Computed values

When a surface Hf atom (bonded to 6 O, and to I of the adsorbate; 1.9 Å below the adsorbate-free surface's top heavy atom; one of 2 alike) beside the adsorbed product of the step O-H* + HfI4 → O-HfI3* + HI on hydroxylated monoclinic HfO2(-111) surface (2.3 terminal OH/nm², 2.3 bridging OH/nm²) (coverage 0.76 per nm²) is calculated with r2SCAN ΔSCF on r2SCAN+rVV10 geometries (remark: its lab check passed, but had no case like this; its calibration, in a metal, may not carry over; the product may have lower forms; less sure for a transition metal in a compound), the binding energy Eb of the hafnium 4f7/2 level with respect to the vacuum level of the surface without adsorbates (calibrated to one measured line) is 21.36 eV.
We ran LAK on r2SCAN geometries on a Ga atom (bonded to 4 O; 3.95 Å from the defect) at interstitial H (charge -1; as a hydroxyl; nearest metals Zn at 2.5 Å, Zn at 2.5 Å, Zn at 3.2 Å, Ga at 3.6 Å and In at 3.6 Å) in low-density amorphous InGaZnO4 (4.75 g/cm³) (remark: such values missed their lab check; a learned potential made the glass; metals trap two of the electrons, and in HSE06 such forms are almost never as stable as charge +1) and found that its ⁷¹Ga quadrupolar coupling constant C_Q is 28.8 MHz.
We ran RPBE on the exchange of a host Si atom with a neighboring Si vacancy in RhSi (Pnma, No. 62) (3.62 Å jump with fractional vector 0.13, -0.5, -0.5) (remark: not checked against measurements) and found that its activation barrier for the jump is 1.57 eV.
We ran r2SCAN+rVV10 on an isolated slab with 6 metal-atom layers built from bulk P42/nmc Hf0.5Zr0.5O2 in the (110) orientation (indexed on a 3.6 × 3.6 × 5.2 Å cell, Hf and Zr in alternate planes, with 4 H2O taken up on each face per 26 Å² cell) (remark: this method missed its lab check) and found that its specific surface energy (mean of both faces, relative to the crystal and free H2O at 0 K) is -1.17 J/m^2 and its [E(slab + n H2O) − E(bare slab) − n E(H2O)]/n is -1.378 eV.
When the reaction [C2H3O2]* + HfCl4 → Cl* + [C2H3O2]HfCl3 at a full inhibitor layer of acetic acid (bound by AcOH + OH* → C2H3O2* + H2O; 3.4 per nm²), less one molecule per cell, on amorphous SiO2 with 4.1 OH per nm² (1.45 nm² cell, gas at 10 Pa) is calculated with transition-state theory on r2SCAN+rVV10 (remark: not checked against measurements; one patch of a glass that a learned potential made; the slab has a lower form; with estimated vibrations), the log10 of the attempt frequency for reaction from the adsorbed state in s⁻¹ at 250 °C is 13.1 and the common logarithm of the forward reaction rate coefficient (per second, from the adsorbed state) at 250 °C is -1.3.
When a defect pair of a Ga atom occupying a Zn lattice site and a vacancy on the Zn sublattice in ZnO (charge 0, spin 1/2, about C1 symmetry) is calculated with r2SCAN on HSE06 geometries, the N↑ − N↓ summed over all Ga atoms is 0.00 electrons, the N↑ − N↓ summed over all O atoms is 0.92 electrons and the N↑ − N↓ summed over all Zn atoms is 0.09 electrons.
We ran RPBE on the bcc W(110) / C11b WSi2(110) junction (listed from the bottom up, matched at 10:4 surface cells, strained by up to 0.5%, each crystal's close-packed rows turned from the last one's by 5°) (remark: the same calculation in r2SCAN missed its lab check; an idealized interface) and found that its work of adhesion between bottom W and top WSi2 is 4.14 J/m^2.
We ran HSE06 (partly with r2SCAN force constants) + T-matrix and Boltzmann transport on V_N in AlN (charge +3, no free-carrier scattering, averaged over directions) (remark: the same calculation in r2SCAN missed its lab check on dopants that give free carriers; the defect's scattering is probably a little low; a lower structure may have been missed; this charge state may not be the stable one) and found that its lattice thermal conductivity κL (300 K, 1e17 defects/cm³) is 339 W/m·K, its phonon heat conductivity for 1 × 10¹⁸ defects per cubic centimetre at room temperature is 331 W/m·K, its phonon contribution to the thermal conductivity at room temperature with 1 × 10¹⁹ defects per cm³ is 275 W/m·K, its lattice contribution to the thermal conductivity at room temperature with 1 × 10²⁰ defects per cm³ is 140 W/m·K and its lattice thermal conductivity (LTC) with 1 × 10^21 defects/cm^3 at room temperature is 45.9 W/m·K.
When the second transition state in the aqueous cleavage of the Si-H bond of Si(BH3⁻)(SiH3)(OH)-H (a cluster model of silicon with boron) by OH⁻ (3 further explicit waters, etchant at 1 mol/L, associative path; at this point: Si-H breaks) is calculated with B3LYP-D4/C-PCM (remark: continuum solvation is poor at so high a charge), the length of the Si–H bond to the leaving group is 2.151 Å and the magnitude of the imaginary wavenumber is 232 cm^-1.
We ran DFT-r2SCAN on Cl at an asymmetric GB (misorientation angle 70°, planes (10 -6 -4 1)/(8 -6 -2 -9)) in Ru (hcp) (lowest arrangement found, 3.97 solute atoms per nm²) (remark: not checked against measurements; the solute changed the boundary's structure) and found that its E_seg relative to the most stable site in bulk Ru, averaged per solute atom (negative if bound) is -3.74 eV.
When the gas-phase dissociative ionization e⁻ + BH2(OtBu) → BH2⁺ + OtBu + 2 e⁻ is calculated with ωB97M-V//ωB97X-D3(BJ) (remark: not checked against measurements), the thermochemical threshold at 0 K is 14.22 eV.
We ran a collision-limit estimate on CCSD(T)//PBE0-D3(BJ) on the gas-phase reaction GeH3(NEtMe) → GeH2(NEtMe) + H (remark: not checked against measurements) and found that its upper-limit estimate of log10(k∞ / s⁻¹) at T = 200 °C is -20.4, its upper-limit estimate of log10(k∞ / s⁻¹) at T = 300 °C is -13.9 and its upper-limit estimate of log10(k∞ / s⁻¹) at T = 400 °C is -9.3.
We ran HSE06 + one-dimensional multiphonon theory on O on N's site in BN (F-43m) (net spin 1 μB at charge 0 and 0 μB at charge -1) (remark: one charge is never the lowest (negative U); such values missed their lab check badly, and real capture can be far faster) and found that its electron-capture cross section of the 0 charge state at room temperature, direct multiphonon process is 9.7e-18 cm², its electron-capture cross section of the 0 charge state at 150 K, direct multiphonon process is 9.4e-20 cm², its electron-capture cross section of the 0 charge state at 450 K, direct multiphonon process is 1.9e-16 cm², its electron trapping coefficient at room temperature via direct multiphonon emission, trap charge state 0 prior to capture is 1.8e-10 cm³/s and its activation energy of the electron capture cross-section near 300 K, charge state 0 is 0.21 eV.
We ran LAK on r2SCAN geometries on an O atom (bonded to 1 In and 3 Zn at 1.97 to 2.18 Å) in amorphous In-Ga-Zn-O (In:Ga:Zn = 5:1:6) (defect-free, quenched sample 2) (remark: such values missed their lab check; a learned potential made the glass) and found that its nuclear quadrupole coupling constant C_Q of ¹⁷O is 1.39 MHz.
We ran CCSD(T)//ωB97X-D3(BJ) on dissociative electron ionisation of an isolated SbCl2(NCO) molecule giving neutral SbCl(NCO), Cl⁺ and 2 outgoing electrons (remark: not checked against measurements) and found that its thermochemical threshold at 0 K is 16.29 eV.
We ran rev-vdW-DF2 on the reaction CH3CHCHC* → CH2CHCHC* + H* on W(110) and found that its TS C···H distance (bond cleavage) is 1.53 Å, its TS imaginary mode frequency with a frozen slab (absolute value) is 1130 cm^-1, its net Bader charge on the adsorbate in the activated complex is -1.54 e and its zero-point energy contribution to the forward activation barrier is -0.15 eV.